With DFT (LDA), we obtain for Cu3AgZn2Sn2S8 in P1 (remark: doubtful: it includes the strain energy of another functional's geometry) a formation energy of -0.48 eV per atom.
With DFT (PBEsol), we obtain for La2AgAu in Pmn21 a formation energy of -0.52 eV per atom.